With r2SCAN, we obtain for a free-standing 0.66 nm thick (001) film of Al3Hf in I4/mmm (D022 structure, 3 atomic layers, both faces Al-terminated) a relaxed interlayer distance between layers 1 and 2 from the top of 2.104 Å and a relaxed interlayer distance between layers 2 and 3 from the top of 2.104 Å.
Calculations on an unsupported 0.71-nm-thick nanosheet with (111) faces, made of cubic Au (gold) in No. 225 (slab of 3 atomic layers, ordered Cl adlayer (6.8 atoms/nm²) on the top surface) with r2SCAN yield a relaxed interlayer distance between layers 1 and 2 from the top of 2.351 Å and a relaxed interlayer distance between layers 2 and 3 from the top of 2.408 Å.